First-principles data

Calculations on cubic Sr2CaMoO6 (space group Fm-3m, no. 225) (pressurized to 2 GPa) with GGA-PBEsol yield a unit cell dimension a of 8.167 Å, a calculated density of 4.966 g/cm3 and a mean nearest-neighbour (NN) spacing of 2.126 Å. With GGA-PBEsol, we obtain for tetragonal ScTaPd6 (space group P4/mmm, no. 123) (ε_[001] = +4.5%, uniaxial) a unit cell dimension a of 3.873 Å, a cell length c of 8.216 Å, a calculated density of 11.65 g/cm3, a mean nearest-neighbour (NN) spacing of 2.738 Å, a min. Sc–1NN distance of 2.738 Å and a longest Sc–neighbour distance in the first coordination sphere of 2.873 Å. With GGA-PBE, we obtain for tetragonal Mn3Sn2Ge3As6 (space group I-4, no. 82) a unit cell dimension a of 10.55 Å and a cell length c of 10.67 Å. With GGA-PBEsol, we obtain for Zn4ZrSb2As2 (space group P4/mmm) (+1.5% biaxial strain in the (001) plane) a unit cell dimension a of 3.994 Å, a cell length c of 12.58 Å, a calculated density of 6.173 g/cm3, a mean nearest-neighbour (NN) spacing of 2.668 Å, a min. Zn–1NN distance of 2.620 Å and a longest Zn–neighbour distance in the first coordination sphere of 2.824 Å. With r²SCAN, we obtain for tetragonal LaLuAl2O6 (space group I-42m, no. 121) (under biaxial strain of +3% in the (001) plane) a unit cell dimension a of 5.414 Å, a cell length c of 7.372 Å, a calculated density of 7.128 g/cm3, a mean nearest-neighbour (NN) spacing of 1.998 Å, a min. La–1NN distance of 2.470 Å and a longest La–neighbour distance in the first coordination sphere of 2.896 Å. With GGA-PBEsol, we obtain for trigonal MgCdZn2O4 (space group P3m1, no. 156) (P3m1 ordering, 20% unlike pairs) a unit cell dimension a of 3.309 Å, a cell length c of 10.86 Å, a calculated density of 5.346 g/cm3 and a mean nearest-neighbour (NN) spacing of 1.990 Å. With GGA-PBEsol, we obtain for monoclinic ordered Mg0.75Zn0.25O (space group Cm, no. 8) a unit cell dimension a of 10.39 Å, a cell length b of 3.486 Å, a cell length c of 10.40 Å, a calculated density of 3.776 g/cm3, a mean nearest-neighbour (NN) spacing of 2.009 Å and a β angle of the conventional unit cell of 109.1 degrees. With GGA-PBE, we obtain for Ga2PAs (space group R3m) a unit cell dimension a of 3.977 Å, a cell length c of 38.97 Å, a calculated density of 4.579 g/cm3 and a mean nearest-neighbour (NN) spacing of 2.416 Å.